Calculated properties

We ran MACE-MPA-0 (machine-learned potential) on CuMgSSe (P3m1, no. 156) and found that its atomic volume is 22.4 Å³ per atom.